First-principles data

BeSiS3 (space group C222)
functional: r²SCAN+rVV10
calculated E_gap: 2.57 eV

CaV₄O₉ (space group P4/n, #85)
functional: r²SCAN+U
calculated E_gap: 2.33 eV

CuNi3O7 (space group P-1)
functional: HSE06 hybrid DFT
calculated E_gap: 0.19 eV

Cu2AgSnP7 (space group P21/m)
functional: HSE06 hybrid DFT
calculated E_gap: 1.20 eV